Simulation summary

substrate-free Hf0.5Zr0.5O2 film 6 cation layers thick, cut parallel to the (-111) plane of the monoclinic P21/c crystal, alternating Hf and Zr planes, bare slab, 2 Sm replacing Hf plus 1 O vacancy per 44 Å² in-plane cell, dopants one cation layer below the surface | PBEsol on r2SCAN+rVV10 geometries (remark: the same calculation in r2SCAN+rVV10 missed its lab check; includes a move of the O vacancy to the surface) | Sm dopant segregation energy from the center of the film (negative favors segregation) -0.499 eV per Sm
substrate-free ZrO2 film with a thickness of 6 cation layers, cut parallel to the (001) plane of the polar Pca21 crystal, polar along c, 1×2 in-plane supercell, 2 ion pairs adsorbed (OH⁻ on the positive side, H⁺ on the negative side), 2 substitutional samarium on zirconium sites and 1 oxygen vacancy per 53 Å² supercell, dopants in the cation plane nearest the positive polar surface | PBEsol on r2SCAN+rVV10 geometries (remark: the same calculation in r2SCAN+rVV10 missed its lab check; includes a lasting rearrangement of the host; the doped film is only metastable with the dopants in the middle; includes a rearrangement of a face with the dopants in the middle) | Sm dopant segregation energy from the center of the film (negative favors segregation) -0.277 eV per Sm